First-principles data

r²SCAN run on Ti3ReO in Cmcm, (130) surface finished: specific surface energy = 1.9 J m⁻²
r2SCAN+rVV10 run on PtTe6 in R-3 finished: ΔHf = -0.1 eV per atom
r²SCAN run on IrO4Sn in Cmmm finished: ΔHf = -1.3 eV per atom
r²SCAN run on InS4Ta2(010) surface in Pmm2, a different cut finished: specific surface energy = 0.1 J m⁻²
r2SCAN+rVV10 run on CsHfN4Re(0001) surface in R-3m finished: E_vac − E_VBM = 3.6 eV
r2SCAN+U run on FeMn2NaO6 in P6_3/mcm (remark: the magnetic order is undecided) finished: maximum atomic magnetic moment μ_max = 3.93 μ_B, volume magnetization μ0M = 0.00 T, lowest energy among non-FM spin configurations, referenced to FM = -43 meV per magnetic atom
HSE run on Al7As16BiGa8 in I-42m finished: calculated band gap Eg = 0.6 eV
r²SCAN run on InLaPt in P-62m, neutral vacancy on the In sublattice finished: change in net magnetic moment per vacancy = 0.00 μ_B
r²SCAN run on CuHoO2 in R-3m (remark: 4f moments left out) finished: net spin moment = 0.0 Bohr magnetons per atom
r²SCAN run on Al4GeP3 in P-43m finished: ρ = 2.65 g cm⁻³, energy above the lowest-energy combination of other phases = 142 meV per atom, cohesive energy per atom = 3.97 eV per atom, DOS at EF = 0.68 per eV per atom
r2SCAN+rVV10 run on AsCuTe(010) surface in Pnma finished: specific surface energy = 0.5 J m⁻²
r²SCAN run on La47ScNi15B in Cm, no spin finished: ρ = 6.46 g cm⁻³, cohesive energy per atom = 4.29 eV per atom, DOS at EF = 1.092 per eV per atom
r2SCAN+D3 run on Ba3Ir in P63/mcm finished: ΔHf = -0.2 eV per atom
r2SCAN+U run on Cu2O9V4 in C2/c finished: bulk modulus K = 120 GPa
the RPA on parting layers (on PBEsol's orbitals, with r2SCAN+rVV10's spacing and relaxation) run on GeNa4P4Sn3 in P3m1 finished: E_exf (RPA) = 69.8 meV/Å²
r²SCAN run on AlCrGe15Ru15 in R3 finished: ρ = 9.76 g cm⁻³, energy above the lowest-energy combination of other phases = 42 meV per atom, cohesive energy per atom = 5.26 eV per atom
r²SCAN run on BiO4Sc(100) surface in I4_1/a finished: specific surface energy = 0.6 J m⁻²
r²SCAN run on Ga2HgTi(101) surface in P4/mmm finished: specific surface energy = 0.9 J m⁻²
r²SCAN run on C5HfTa4 in I4/m finished: ΔHf = -0.8 eV per atom
r2SCAN+rVV10 run on Na2Al2SnAs4 in P-421m finished: volume = 24 Å³ per atom
r²SCAN run on BLaO3 in P2_1/m finished: ΔHf = -3.2 eV per atom
r²SCAN run on Hf8N in P2/m, face: (0 0 1) finished: area fraction of {001} facets in the Wulff shape = 15 %
r²SCAN run on As7BNi8TiZr7 in Cm finished: ΔHf = -0.9 eV per atom
r²SCAN run on B16MgN16 in P3m1 finished: volume = 6 Å³ per atom